Task: estimate the PBEsol result for MnNiF$_4$ (space group #65).
Answer: length of lattice vector a 6.697 Å, cell parameter along the b axis 6.748 Å and cell parameter along the c axis 3.157 Å

Task: estimate the PBEsol result for Ta$_2$Ga$_3$ (space group #83).
Answer: length of lattice vector a 6.309 Å, cell parameter along the c axis 3.983 Å, crystallographic density D$_x$ 11.96 g/cm3, mean nearest-neighbour (NN) spacing 2.630 Å and minimum interatomic distance 2.602 Å